Computed values

Calculations on the YRhO₃ (102) surface in Pnma with DFT (r2SCAN) yield a surface formation energy of 2.00 J/m².

Calculations on CuAlP₂S₆ in R3 with DFT (r2SCAN) yield a mass density of 2.76 g/cm³, a formation energy ΔEcp relative to the most competing phases of 4 meV atom⁻¹ and a cohesive energy of 3.74 eV per atom.